Simulation summary

| formula | space group | system | measured | method | result |
|---|---|---|---|---|---|
| Ga₂Si₂O₇ | C2/c, monoclinic | element: O | - | harmonic phonons in HSE06 (as a correction to r²SCAN's) | lowest HSE06 optical phonon frequency at Γ (negative if imaginary) 125 cm-1; ω_max(Γ) (HSE06, no LO-TO splitting) 1121 cm-1; minimum phonon frequency over cell-doubling q-points from HSE06 (negative values denote imaginary frequencies) 77 cm-1; frequency of the most unstable phonon mode in HSE06 (negative, or 0 if all modes are stable) 0 cm-1; highest HSE06 phonon frequency 1164 cm-1; mean phonon wavenumber at the HSE06 level 489 cm-1 |
| MgNiP4O12 | C2/c | - | - | r²SCAN+U, from the elastic constants | polycrystalline longitudinal sound velocity 6.49 km/s; S-wave velocity V_S of the polycrystalline aggregate 3.84 km/s; elastic Debye temperature 553 K |
| IGZO | R3m, rhombohedral | - | ZnInGaO4 (R-3m): band gap 3.5 eV (single crystal) | HSE | calculated bandgap 3.04 eV |
| ordered Mg₀.₇₅Zn₀.₂₅S | P-43m, cubic | temperature: 300 | - | Boltzmann equation in PET-MAD, on a structure that the potential relaxed and DFT didn't | Tr(κ_L)/3 at room temperature (BTE, ML interatomic potential) 21.41 W/m·K; largest eigenvalue of the κ_l tensor at room temperature (MLIP + BTE) 21.41 W/m·K; phonon thermal conductivity κ_ph in the direction where it is lowest, from the Boltzmann equation with an ML potential at room temperature 21.41 W/m·K; ratio of maximum to minimum directional lattice thermal conductivity at room temperature from the Boltzmann transport equation with a machine learning interatomic potential 1.00; isotropic average of κ_l at room temperature in the absence of isotopic disorder (MLFF-based Boltzmann transport calculation) 22.87 W/m·K; avg. phonon linewidth/frequency (300 K, BTE, ML potential) 0.64 % |